Crystal  System  Theory  Remark  Result
OH-terminated α-Al2O3(0001) with terminal and bridging OH densities of 5.1 and 5.1 nm⁻², respectively  surface O atom (bonded to Al, and to Si of the adsorbate; level with the adsorbate-free surface's top heavy atom) beside the adsorbed product of the step O-H* + SiMe3(NMe2) → O-SiMe3* + HNMe2, adsorbate coverage of 0.73 per nm²  r2SCAN+rVV10  the product may have lower forms  d_O-Al 1.69 Å; O–Si bond length to the adsorbate 1.63 Å
a-SiOCN containing 11 at.% H (Si40O40N18C10H14 cell)  reaction Si-O + HBr → Si-Br + H-O of one molecule with one Si-O bond, attack on the Si of an SiO4 unit at one 1.63 Å bond chosen for a low saddle point, leaving O shared by 2 Si with a bridging angle of 156°  r2SCAN on r2SCAN+rVV10 geometries  barely checked against measurements; the glass is a bond-switching model; probably about 0.2 eV too low, to judge by coupled cluster on molecules  E(TS) − E(free molecule) − E(empty glass) 0.80 eV; Ea (from the molecule's lowest state next to the bond) 1.08 eV
CH3CH2CH2CH3/Rh(100)  -  rev-vdW-DF2  -  intramolecular C–C bond length of the adsorbed species 1.52 Å
otherwise H-covered Si(110)  reaction AsH2* + H* → AsH* + H2(g) (elimination from an adsorbed fragment; the group's H leaves with the other site's H) at two bonded surface atoms (Ge-AsH2 and Ge-H), 1.25 nm² cell  r2SCAN+rVV10  not checked against measurements; the path's product lies well above the lowest  ΔE_rxn (to separated products) 1.75 eV; energy of reaction to the adsorbed products, without desorption 1.70 eV; ΔE_des (gaseous product) 0.04 eV